Task: estimate the r2SCAN molecular dynamics result for the recoil ejection of SiBr3 from the surface of initially clean Si(100)-p(2×2) (asymmetric dimers) with 10.2 Br/nm² added (kick along the outward normal to the group SiBr3 as a whole, which has 1 Si-Si bond to the surface and whose Si lies 1.15 Å below the highest atom, 1.18 nm² cell at 0 K, one trajectory after a recoil of 2.69 eV).
Answer: force pulling the SiBr3 back (at 39.58 fs) 1.62 eV/Å, force pulling the SiBr3 back (at 83.3 fs) 1.82 eV/Å and force pulling the SiBr3 back (at 150.87 fs) 1.33 eV/Å

Q: What does r2SCAN+rVV10 give for a shorted metal-ferroelectric-metal structure of Pca2_1 HfO2(111) with Ru(0001) as top and bottom electrodes (6 cation planes thick, hcp Ru strained to fit the film, abrupt single-domain model, polarization counted from cubic fluorite, polarized from bottom to top, with one O vacancy just above cation plane 1 from the bottom (by its place in the cubic fluorite), on a site that is threefold in the bulk, one per 45 Å², neutral cell, planes counted from the interface that the polarization points away from) (remark: not checked against measurements; the vacancy moved to another sort of site, and these values are for that one)?
A: The mean cation Bader charge in cation plane 1 is 2.49 e, the mean cation Bader charge in cation plane 2 is 2.66 e, the mean cation Bader charge in cation plane 3 is 2.66 e, the mean cation Bader charge in cation plane 4 is 2.66 e, the mean cation Bader charge in cation plane 5 is 2.66 e and the mean cation Bader charge in cation plane 6 is 2.51 e.

Q: What does G0W0@ωB97X-D3(BJ)//ωB97X-D3(BJ) give for gaseous SiOI2 (name: diiodooxosilicon) (remark: not checked against measurements)?
A: The binding energy of occupied level 10 (counted from the highest, with levels of like energy grouped) is 22.1 eV, the binding energy of occupied level 11 (counted from the highest, with levels of like energy grouped) is 22.8 eV and the binding energy of occupied level 12 (counted from the highest, with levels of like energy grouped) is 28.7 eV.

Task: estimate the CCSD(T)//ωB97X-D3(BJ) result for gaseous Si(nBu)F3 (name: butyltrifluorosilane) (remark: the ion is at best metastable; a dipole-bound anion wouldn't show in this basis).
Answer: adiabatic electron affinity -1.02 eV